First-principles data

r²SCAN+D3(BJ) predicts that HfPtSSe3 (P3m1) (remark: without LO-TO splitting) has a highest zone-center phonon frequency of 308 cm⁻¹.
r2SCAN gives ZnHfO3 (R-3) (remark: without LO-TO splitting) a highest zone-center phonon frequency of 670 cm⁻¹.